{"compound": "K₄P₂O₆·4H₂O", "space_group": "Cc", "method": "r2SCAN", "rms displacement of P along the a axis at 298 K [angstrom]": 0.113, "rms displacement u_rms of P along [010] at T = 298 K [angstrom]": 0.108, "P c-axis RMS displacement at 298 K [angstrom]": 0.110, "rms displacement of O along the a axis at 298 K [angstrom]": 0.151, "rms displacement u_rms of O along [010] at T = 298 K [angstrom]": 0.152, "O c-axis RMS displacement at 298 K [angstrom]": 0.153}
{"compound": "ScCr2VO6", "space_group": "R3", "method": "r²SCAN+U", "O c-axis RMS displacement at 298 K [angstrom]": 0.070, "O RMS displacement ⊥ c at 298 K [angstrom]": 0.066}
{"compound": "GaCrSbO₆", "space_group": "P4₂nm", "method": "r²SCAN+U", "O c-axis RMS displacement at 298 K [angstrom]": 0.062, "O RMS displacement ⊥ c at 298 K [angstrom]": 0.072}
{"compound": "RbBaPO₄", "space_group": "Pnma", "method": "r2SCAN", "rms displacement of Rb along the a axis at 298 K [angstrom]": 0.121, "rms displacement u_rms of Rb along [010] at T = 298 K [angstrom]": 0.101, "Rb c-axis RMS displacement at 298 K [angstrom]": 0.109, "rms displacement of Ba along the a axis at 298 K [angstrom]": 0.084, "rms displacement u_rms of Ba along [010] at T = 298 K [angstrom]": 0.104, "Ba c-axis RMS displacement at 298 K [angstrom]": 0.092}
{"compound": "Bi7O5F11", "space_group": "C2", "method": "r2SCAN", "rms displacement of F along the a axis at 298 K [angstrom]": 0.132, "rms displacement u_rms of F along [010] at T = 298 K [angstrom]": 0.131, "F c-axis RMS displacement at 298 K [angstrom]": 0.138}
{"compound": "La₄NS₃Cl₃", "space_group": "P6₃mc", "method": "r2SCAN", "La c-axis RMS displacement at 298 K [angstrom]": 0.099, "La RMS displacement ⊥ c at 298 K [angstrom]": 0.106, "N c-axis RMS displacement at 298 K [angstrom]": 0.093, "N RMS displacement ⊥ c at 298 K [angstrom]": 0.091, "S c-axis RMS displacement at 298 K [angstrom]": 0.104, "S RMS displacement ⊥ c at 298 K [angstrom]": 0.115}
{"compound": "Na2Li3FeO4", "space_group": "Pnnm", "method": "r²SCAN+U", "rms displacement of Fe along the a axis at 298 K [angstrom]": 0.072, "rms displacement u_rms of Fe along [010] at T = 298 K [angstrom]": 0.075, "Fe c-axis RMS displacement at 298 K [angstrom]": 0.070, "rms displacement of O along the a axis at 298 K [angstrom]": 0.084, "rms displacement u_rms of O along [010] at T = 298 K [angstrom]": 0.099, "O c-axis RMS displacement at 298 K [angstrom]": 0.092}
{"compound": "DyCuCd", "space_group": "P-62m", "method": "r2SCAN", "Dy c-axis RMS displacement at 298 K [angstrom]": 0.094, "Dy RMS displacement ⊥ c at 298 K [angstrom]": 0.095, "Cu c-axis RMS displacement at 298 K [angstrom]": 0.107, "Cu RMS displacement ⊥ c at 298 K [angstrom]": 0.101, "Cd c-axis RMS displacement at 298 K [angstrom]": 0.106, "Cd RMS displacement ⊥ c at 298 K [angstrom]": 0.094}